{"compound": "GaSc₃N₄", "space_group": "C2/m, No. 12", "method": "AM05", "remark": "doubtful: it includes the strain energy of another functional's geometry", "E_form [eV/atom]": -1.67}
{"compound": "SrRhSi", "space_group": "P4/nmm, No. 129", "method": "HSE06", "E_form [eV/atom]": -0.91}
{"compound": "V3Mo2Rh", "space_group": "P4/mmm", "method": "HSE06", "remark": "doubtful: it includes the strain energy of another functional's geometry", "E_form [eV/atom]": -0.27}
{"compound": "Ni₅AgSn₂", "space_group": "Amm2, No. 38", "method": "MACE-MPA-0 (machine-learned potential)", "E_form [eV/atom]": -0.07}
{"compound": "CsRbLa2O4", "space_group": "P-6m2", "method": "MS-PBEl", "E_form [eV/atom]": -2.57}
{"compound": "Na₃VS₂Se₂", "space_group": "Fmm2, No. 42", "method": "HSE06", "E_form [eV/atom]": -1.08}
{"compound": "ZrZn2Sb", "space_group": "I-4m2", "method": "HSE06", "remark": "doubtful: it includes the strain energy of another functional's geometry", "E_form [eV/atom]": -0.38}
{"compound": "Bi₃SbTe₄I₄", "space_group": "P3m1, No. 156", "method": "HSE06+D3(BJ)", "E_form [eV/atom]": -0.50}
{"compound": "SiC₃O₈", "space_group": "C2, No. 5", "method": "r2SCAN", "E_form [eV/atom]": -1.42}
{"compound": "Mg₂LuZn₄", "space_group": "I4/mmm, No. 139", "method": "r²SCAN+rVV10+SOC", "E_form [eV/atom]": -0.19}
{"compound": "NaCaLuF₆", "space_group": "P3, No. 143", "method": "MS2", "remark": "doubtful: it includes the strain energy of another functional's geometry", "E_form [eV/atom]": -3.66}
{"compound": "LaZn₂Ga₃", "space_group": "P6/mmm, No. 191", "method": "LAK", "E_form [eV/atom]": -0.36}
{"compound": "Na2Li2Cl3Br", "space_group": "P4/mmm", "method": "MACE-MPA-0+D3(BJ) (machine-learned potential)", "E_form [eV/atom]": -1.95}
{"compound": "CuGaAl", "space_group": "F4̄3m, No. 216", "method": "rVV10", "E_form [eV/atom]": -0.12}
{"compound": "ErMn₂Si₂", "space_group": "I4/mmm, No. 139", "method": "r2SCAN", "E_form [eV/atom]": -0.54}
{"compound": "Ag₂In", "space_group": "C2/c, No. 15", "method": "r2SCAN", "E_form [eV/atom]": -0.04}
{"compound": "Sc₄In₂N", "space_group": "I4/mmm, No. 139", "method": "PBEsol", "E_form [eV/atom]": -0.87}
{"compound": "MgCu2SiS3Se", "space_group": "Cm", "method": "MS0", "E_form [eV/atom]": -0.69}
{"compound": "Ga₅P₂As₃", "space_group": "I4̄m2, No. 119", "method": "r2SCAN", "E_form [eV/atom]": -0.48}
{"compound": "SrAl₂S₄", "space_group": "Cccm, No. 66", "method": "PBEsol", "E_form [eV/atom]": -1.49}
{"compound": "KNaCu₂Se₂", "space_group": "P3̄m1, No. 164", "method": "HSE06", "remark": "doubtful: it includes the strain energy of another functional's geometry", "E_form [eV/atom]": -0.81}
{"compound": "ZrNiGe₂", "space_group": "P4/nmm, No. 129", "method": "HSE06", "E_form [eV/atom]": -0.62}
{"compound": "BaAs₂", "space_group": "C2/c, No. 15", "method": "HSE06", "E_form [eV/atom]": -0.84}
{"compound": "Ta₂Ru₂CN", "space_group": "Pm, No. 6", "method": "PBEsol", "E_form [eV/atom]": -0.25}